DFT results

AuCs [Pm3̄m] by an independent-particle absorption spectrum (r2SCAN+rVV10, shifted to HSE06's gap) (remark: by direct transitions alone, 0.59 eV above the indirect gap) -> photon energy at α = 1 × 10⁴ cm⁻¹ 1.66 eV
AgKTe [P6₃/mmc] by DFT-r2SCAN -> r2SCAN-calculated ε_inf 6.68
ZnLiSiPN₄ [I4̄] by r2SCAN+rVV10 -> formation enthalpy -1.02 eV/atom
NaSnTa2S4 [P3m1] by DFT-r2SCAN -> V/N 19.4 Å³ per atom